Computed values

Within Stillinger-Weber (force field), ordered Cd₀.₅Hg₀.₅Te (P-4m2) (under an applied pressure of 4 GPa) is found to have a lowest optical phonon at the zone centre (negative if imaginary) of 63.97 cm⁻¹. TiSiO4 (F-43m) was studied in DFT-PBEsol, where its lowest optical phonon at the zone centre (negative if imaginary) equals 18.81 cm⁻¹. Within PET-MAD-S 1.6 (machine-learned potential), ordered Ga₀.₅Al₀.₅As₀.₅Sb₀.₅ (R3m) ((10-10) biaxial strain, ε = +2%) is found to have a lowest optical phonon at the zone centre (negative if imaginary) of 62.50 cm⁻¹. Within PET-OMat-S+D3(BJ) (machine-learned potential), ordered W₀.₅Mo₀.₅SSe (P3m1) ((0001) biaxial strain, ε = +2%) is found to have a lowest optical phonon at the zone centre (negative if imaginary) of 15.59 cm⁻¹. Within PET-OMat-S (machine-learned potential), cubic perovskite CaSnO3 (Pm-3m) is found to have a lowest optical phonon at the zone centre (negative if imaginary) of -137.8 cm⁻¹. Within MACE-MPA-0 (machine-learned potential), La₃ScO₄Cl₄ (I4mm) is found to have a lowest optical phonon at the zone centre (negative if imaginary) of -33.09 cm⁻¹. Within SevenNet-0 (machine-learned potential), sellaite (MgF₂) (uniaxial strain ε = -1.5% along [100]) is found to have a lowest optical phonon at the zone centre (negative if imaginary) of 98.30 cm⁻¹. Within MACE-MPA-0 (machine-learned potential), ordered Mg₀.₂₅Cd₀.₂₅Zn₀.₅O (P3m1) is found to have a lowest optical phonon at the zone centre (negative if imaginary) of 26.87 cm⁻¹.